Calculated properties

Task: estimate the r2SCAN meta-GGA result for ScRh2Ga (Fm-3m).
Answer: elastic constant (C11) 299 GPa, elastic constant (C12) 123 GPa and elastic constant (C44) 91.6 GPa

Task: estimate the r2SCAN meta-GGA result for hexagonal Sn₃Mg (P6₃/mmc, no. 194).
Answer: interband ε2 (3 eV) 7.8 and interband ε2 (5 eV) 1.7

Task: estimate the HSE06 hybrid DFT result for Eu2NiMnO6 (P21/c).
Answer: calculated band gap 2.2 eV

Task: estimate the r2SCAN+rVV10 result for BiIn2Se4 (Imma).
Answer: unscreened plasma energy of free electrons 3.11 eV, least unscreened plasma energy over polarisations 2.71 eV, lowest plasmon 1.08 eV, width of clear window above plasmon 0.00 eV, sunlight absorbed by an opaque piece 67 % and daylight through a 10 nm film 50 %

Q: What does r2SCAN meta-GGA give for trigonal In₂SrBaGe₂ (P-3m1, no. 164)?
A: The field gradient Vzz (Ge) is 0.09 ×10²¹ V/m², the field gradient's asymmetry (Ge) is 0.00, the quadrupole coupling size (Ge) is 0.448 MHz and the highest NQR line (Ge) is 0.075 MHz.

Task: estimate the r2SCAN meta-GGA result for G-phase Ni₁₆Zr₆Ge₇.
Answer: nearest neighbours (Ni–Ge) 2.36 Å and nearest neighbours (Zr–Ni) 2.79 Å

Q: What does r2SCAN meta-GGA give for orthorhombic Al₄Au₃Ca₂Si₂ (Cmmm, no. 65)?
A: The resistivity times mean free path along worst axis is 29.1 ×10⁻¹⁶ Ω m².

Q: What does r2SCAN meta-GGA give for orthorhombic ordered Ag₂In₀.₅Ga₀.₅ (Cmcm, no. 63)?
A: The states at the Fermi level is 0.21 per eV per atom.

Task: estimate the r2SCAN shifted to the HSE06 gap+SOC result for rhombohedral BiY₃Na₄O₈ (R-3m, no. 166).
Answer: refractive index at 589 nm (across c) 2.07 and refractive index at 589 nm (along c) 1.94

Task: estimate the r2SCAN+rVV10 result for C9H15N5O3 (P-1).
Answer: electron mass (at 15° from [1−10]) 2.8 m_e, electron mass (at 16° from the normal to the ab plane) 5.8 m_e and electron mass (at 5° from [110]) 27 m_e

Q: What does r2SCAN meta-GGA give for monoclinic SnCu₅ (C2, no. 5)?
A: The states at Fermi level with spin-orbit coupling is 0.28 per eV per atom.

Q: What does r2SCAN meta-GGA give for tetragonal Ru₄CrTa₅ (P4/mmm, no. 123)?
A: The mean Bader basin volume (Ta) is 14.0 Å³, the mean Bader basin volume (Cr) is 12.5 Å³ and the mean Bader basin volume (Ru) is 18.2 Å³.